DFT results

| Compound | Method | Remark | Result |
|---|---|---|---|
| gas-phase reaction TaH(OMe)4 → Ta(OMe)3 + MeOH | ωB97M-V//PBE0-D3(BJ) | not checked against measurements | reaction enthalpy at 298 K 239.2 kJ/mol; Gibbs energy of reaction at 298 K and 1 bar 176 kJ/mol; Gibbs energy of reaction at 500 K and 1 bar 133 kJ/mol; Gibbs energy of reaction at 700 K and 1 bar 92 kJ/mol |
| gas-phase reaction WO2Br → WO2 + Br | r²SCAN-D4//PBE0-D3(BJ) | not checked against measurements | reaction enthalpy at 298 K 418.1 kJ/mol |